Calculated properties

[r2SCAN+rVV10] RbAgI2 [No. 63]: E_form = -0.98 eV/atom
[DFT-r2SCAN] LaGa [No. 19]: E_form = -0.65 eV/atom
[DFT-r2SCAN] YCo6Si4 [No. 187]: E_form = -0.51 eV/atom
[DFT-r2SCAN] BaPdGeSi2 [No. 107]: E_form = -0.52 eV/atom
[DFT-r2SCAN] In3Al5O12 [Ia-3d]: E_form = -2.71 eV/atom
[DFT-r2SCAN] Na2LiMgH5 [No. 36]: E_form = -0.28 eV/atom
[r2SCAN+U] Sr2La2CoW2O12 [No. 166]: E_form = -2.90 eV/atom
[r2SCAN+rVV10] C15H13IN2OS [No. 2]: E_form = -0.07 eV/atom
[r2SCAN+U] SrTi11O20 [No. 2]: E_form = -3.26 eV/atom
[DFT-r2SCAN] Co3Ni2Pt2 [C2/m]: E_form = -0.08 eV/atom
[DFT-r2SCAN] Sr3MgRh2O9 [No. 164]: E_form = -2.09 eV/atom
[DFT-r2SCAN] CaYNi [No. 12]: E_form = -0.16 eV/atom